Crystal  Space group  Theory  Result
Sc2FeCo5B2  P4/mbm  r2SCAN  elastic tensor component C11 346 GPa; elastic tensor component C12 113 GPa; elastic tensor component C13 117 GPa; elastic tensor component C33 334 GPa; elastic tensor component C44 135 GPa; elastic tensor component C66 126 GPa
C16H14O10  P-1  r²SCAN+rVV10  elastic tensor component C45 -3.8 GPa; elastic tensor component C46 -3.8 GPa; elastic tensor component C56 3.4 GPa
SrBiCuTe3  No. 11  r²SCAN+rVV10  elastic tensor component C11 48.1 GPa; elastic tensor component C12 27.6 GPa; elastic tensor component C13 29.0 GPa; elastic tensor component C22 83.6 GPa; elastic tensor component C23 17.6 GPa; elastic tensor component C33 61.1 GPa
BaTb2O4  No. 62  r2SCAN  elastic tensor component C44 62.2 GPa; elastic tensor component C55 59.8 GPa; elastic tensor component C66 56.0 GPa
TiMn4Ga  C2/m  r2SCAN  elastic tensor component C44 94.4 GPa; elastic tensor component C55 61.9 GPa; elastic tensor component C66 92.1 GPa; elastic tensor component C15 32.3 GPa; elastic tensor component C25 -2.6 GPa; elastic tensor component C35 -49.9 GPa
FeSb2F12  No. 2  r²SCAN+U+rVV10  elastic tensor component C44 14.9 GPa; elastic tensor component C55 21.5 GPa; elastic tensor component C66 12.7 GPa; elastic tensor component C14 -2.1 GPa; elastic tensor component C15 -1.5 GPa; elastic tensor component C16 2.2 GPa
Ba7Sc(BO3)6  R-3  r2SCAN  elastic tensor component C15 1.7 GPa
DyReB4  No. 55  r2SCAN  elastic tensor component C44 200 GPa; elastic tensor component C55 205 GPa; elastic tensor component C66 227 GPa
magnesium telluride (MgTe)  No. 160  r²SCAN+rVV10  elastic tensor component C11 57.1 GPa; elastic tensor component C12 31.9 GPa; elastic tensor component C13 26.5 GPa; elastic tensor component C33 62.8 GPa; elastic tensor component C44 11.2 GPa; elastic tensor component C14 1.7 GPa
AgZn2AlSe4  No. 121  r2SCAN  elastic tensor component C11 83.6 GPa; elastic tensor component C12 51.7 GPa; elastic tensor component C13 53.0 GPa; elastic tensor component C33 80.9 GPa; elastic tensor component C44 32.5 GPa; elastic tensor component C66 33.2 GPa
C2H10Br2N4OS2  No. 13  r²SCAN+rVV10  elastic tensor component C44 10.8 GPa; elastic tensor component C55 5.8 GPa; elastic tensor component C66 2.4 GPa; elastic tensor component C15 0.3 GPa; elastic tensor component C25 0.9 GPa; elastic tensor component C35 2.0 GPa
Y6NbO12  R-3  r2SCAN  elastic tensor component C11 266 GPa; elastic tensor component C12 126 GPa; elastic tensor component C13 99.2 GPa; elastic tensor component C33 276 GPa; elastic tensor component C44 79.1 GPa; elastic tensor component C14 -3.2 GPa